DFT results

## CuAsSe (P3̄m1, #164)
DFT (r2SCAN) results
average interband dielectric loss factor ε″ over the 800–2500 nm band: 15